Simulation summary

r²SCAN+rVV10 gives a Ga atom (in Cl3Ga; bonded to 3 Cl, and to O of the surface; one of 2 alike) of reacted Ga2Cl6 (split into 2 × Cl3Ga (on O)) on hydroxylated α-Al2O3(0001), with 15.3 bridging OH per nm² (coverage 0.73 per nm²) (remark: other products may be lower) a shortest Ga-Cl bond distance of 2.16 Å, a maximum Ga–Cl bond length of 2.17 Å, a Ga–O(surf) bond length of 1.94 Å and a z coordinate relative to the highest non-hydrogen atom of the slab without adsorbate of 2.1 Å.